Compound  Case  Functional  Remark  IIR per cell (E ⊥ surface) [km/mol]
α-cristobalite SiO2(101) with a single-silanol density of 4.9 nm⁻²  band of the antisymmetric Mo-Cl stretch of Cl bonded to Mo (the higher in wavenumber of 2 such; one mode per cell) at the reacting site before the step O-MoCl4* + AlEt3 → O-MoEtCl3* + AlEt2Cl (earlier: MoCl5 binds at O-H and loses Cl as HCl), in-plane cell area of 1.6 nm²  DFT-PBEsol  not checked against measurements  0.2